Within the study of adsorption in HSE06+D4 (starting from r2SCAN+rVV10's structures), ZrGeTe3(001) surface (C2/m, No. 12) (slab: large) is found to have an E_ads of CO (HSE06+D4) of -0.10 eV.
Within r2SCAN, Ag3SbO4 (P-43n, No. 218) is found to have a net magnetic moment μ of 0.00 Bohr magnetons per atom.
Within the study of a defect (r2SCAN, against HSE06's band edges), Li incorporated on the Zn sublattice in Cu2ZnSiTe2Se2 (C2, No. 5) is found to have an E_f(defect) at E_F = (E_V + E_C)/2 for the most favorable chemical potentials of -0.07 eV.
HgBeTe2 (I-42d, No. 122) was studied in HSE06, where its calculated electronic band gap equals 1.89 eV.
Within r2SCAN, PuSi (Pnma, No. 62) is found to have a formation energy of -0.68 eV atom⁻¹.
Mg2CdS3 (Fdd2) was studied in r2SCAN+rVV10, where its V/N equals 23.2 Å³/atom.
Within r2SCAN, Ag2B2TeS3 (C2, No. 5) is found to have a V/N of 17.8 Å³/atom.
Within r2SCAN+U, Ga7RhTi8F48 (P-1, No. 2) (remark: the magnetic order is undecided) is found to have a net magnetic moment μ of 0.12 Bohr magnetons per atom.
Within r2SCAN, ScNiAl (P-62m, No. 189) is found to have a net magnetic moment μ of 0.00 Bohr magnetons per atom.
Interstitial O in MgHf3N (Cmcm) was studied in r2SCAN, where its E_b of one added O atom equals 5.23 eV, its change in cell volume induced by one extra oxygen atom equals 0.2 Å³ and its O-induced change in net cell magnetic moment (one atom added) equals 0.00 μ_B.
LaGaTe2 (R-3m, No. 166) was studied in HSE06, where its calculated electronic band gap equals 0.88 eV.
AgCd2ScSe2S2 (Cm, No. 8) was studied in r2SCAN+rVV10, where its elastic shear modulus equals 6 GPa and its E equals 17 GPa.
Er4GeTe3 (Pm-3m, No. 221) was studied in r2SCAN+rVV10, where its V/N equals 26.9 Å³/atom.
L21 PrAu2In(211) surface was studied in PBEsol, where its surface formation energy equals 1.07 J m-2.
Sr4Ga6O12Te (I-43m) was studied in r2SCAN, where its formation energy equals -2.39 eV atom⁻¹.
Within r2SCAN+rVV10, Ni4Al (I4/m, No. 87) is found to have a bulk elastic modulus of 207 GPa.
Within HSE06, MgVO3 (Cmcm, No. 63) is found to have a static dielectric constant of 6.0.
Within r2SCAN, Hf2NbAl (Cmcm) is found to have a bulk elastic modulus of 127 GPa.
Within r2SCAN, K2Cd3SiP4(02-21) surface (P-3m1, No. 164) is found to have a surface formation energy of 0.34 J m-2.
The (0001) surface of Ba5Nb3O12F (P63/m) was studied in r2SCAN+rVV10, where its semilocal electron affinity χ = E_vac − E_C equals 0.93 eV and its semilocal ionisation potential IP = E_vac − E_V equals 5.97 eV.
Within r2SCAN, Mg2SeS(100) surface (P-4m2, No. 115) (remark: from the mean of two faces 0.5 eV apart) is found to have a semilocal electron affinity χ = E_vac − E_C of 3.11 eV and a semilocal ionisation potential IP = E_vac − E_V of 6.57 eV.
Zr3Te2S4 (P3m1, No. 156) was studied in r2SCAN, where its density ρ equals 4.52 g/cm3, its decomposition energy ΔE_d (compound minus competing phases) equals 13 meV/atom, its E_coh per atom equals 5.25 eV atom⁻¹ and its density of states at the Fermi level equals 0.10 per eV per atom.
Na4Ge2Si3O12 (R-3c, No. 167) was studied in r2SCAN, where its formation energy equals -2.41 eV atom⁻¹.
Within r2SCAN+U+rVV10, La2MgNiO6 (R-3) is found to have a density ρ of 6.72 g/cm3 and a decomposition energy ΔE_d (compound minus competing phases) of -18 meV/atom.
CdZnSeS (I2_12_12_1, No. 24) was studied in r2SCAN, where its V/N equals 23.8 Å³/atom.
Within r2SCAN, N at an interstitial site in Ni7PtSi8 (P-1, No. 2) is found to have an E_b of one added N atom of -1.48 eV, a change in cell volume induced by one extra nitrogen atom of 8.0 Å³ and a N-induced change in net cell magnetic moment (one atom added) of 0.00 μ_B.
SrMg (Pm-3m, No. 221) was studied in r2SCAN+rVV10, where its density ρ equals 2.54 g/cm3, its decomposition energy ΔE_d (compound minus competing phases) equals 34 meV/atom, its E_coh per atom equals 1.93 eV atom⁻¹ and its density of states at the Fermi level equals 0.88 per eV per atom.
Within r2SCAN, Mg6NiO8 (Cmmm, No. 65) is found to have a V/N of 9.6 Å³/atom.
Cu2ZnSiS4 (Pc, No. 7) was studied in HSE06 with spin-orbit coupling where it matters, at 300 K, where its density of states effective mass of holes calculated with the HSE06 hybrid functional equals 1.80 m₀.
Within r2SCAN, GdPdIn (Pnma, No. 62) is found to have a density ρ of 9.42 g/cm3, a decomposition energy ΔE_d (compound minus competing phases) of 25 meV/atom, an E_coh per atom of 4.34 eV atom⁻¹ and a density of states at the Fermi level of 0.45 per eV per atom.
ScPt2In2 (P-3m1, No. 164) was studied in r2SCAN, where its formation energy equals -0.91 eV atom⁻¹.
Cd4BeTe5 (I-4, No. 82) was studied in the study of doping limits (r2SCAN+rVV10, against HSE06's band edges), where its n-type Fermi-level pinning position below the conduction band edge equals 0.20 eV, its p-type dopability limit above the valence band edge equals -0.37 eV and its higher of the two doping limits, each measured into the gap from its band edge equals 0.20 eV.